HSE06 gives the Li_Cu defect (4-fold site) in tetragonal copper zinc oxide Cu5ZnO8 (I-4m2) (1 in every 10 substituted) a net spin moment of the cell of 18 μB and a largest spin moment on one atom of 1.085 μB.
optB88-vdW gives the Ce_Ta defect in anti-CdI2-type ditantalum carbide (1 in every 18 substituted) a density of states within about 0.4 eV of the Fermi level of 0.427 states/eV per atom.